DFT results

compound & system & theory & remark & distance from Ru to its nearest bonded Al neighbour [Å] & maximum Ru–Al bond length [Å] & shortest Ru-Ru bond distance [Å] & Ru-Ru bond length (max) [Å] & r(Ru_surf–Ti_ads) [Å] \\
\hline
RuAl(110) (clean surface) & surface Ru atom (bonded to 6 Al and 4 Ru, and to Ti of the adsorbate; level with the adsorbate-free surface's top heavy atom) beside reacted TiBr4 (split into Br3Ti (on Al and Ru) and Br (on Ru)), surface coverage 1.00 nm⁻² & r2SCAN+rVV10 & other products may be lower & 2.60 & 2.63 & 2.90 & 2.97 & 2.13 \\